Simulation summary

A surface W atom (bonded to 10 W, and to N and Si of the adsorbate; 0.1 Å above the adsorbate-free surface's top heavy atom) beside reacted SiH3(NiPr2) (split into C6H16NSi (on W) and H (on W)) on adsorbate-free W(110) (adsorption density 0.88 nm⁻²) was studied in PBEsol ΔSCF on r2SCAN+rVV10 geometries (remark: its lab check passed, but had no case like this; other products may be lower), where its tungsten 4f7/2 electron binding energy below the Fermi level after calibration against a single experimental peak equals 31.30 eV and its XPS chemical shift of W 4f7/2 from the substrate component equals -0.09 eV.